compound; case; method; remark; vacuum work function [eV]
Mo2TaS5Se; two-dimensional (2D) nanosheet; DFT-PBEsol; doubtful; 5.67
ordered NbS1.5Se0.5; two-dimensional (2D) nanosheet; DFT (r2SCAN); -; 6.03
CuPbO2; two-dimensional (2D) nanosheet; DFT-PBEsol; doubtful; 5.35
TaS2; sheet, on the lattice of TaSe2; DFT (LDA); -; 6.27
tantalum ditelluride; two-dimensional (2D) nanosheet, under an in-plane biaxial strain of +4.5%; DFT (LDA); -; 5.35
TaMoSeTe3; sheet; DFT-PBEsol; doubtful; 5.10
WTaSTe3; two-dimensional (2D) nanosheet; DFT (r2SCAN); doubtful; 4.81
CoVS2Br2; two-dimensional (2D) nanosheet, under an in-plane biaxial strain of +1.5%; HSEsol; doubtful; 5.63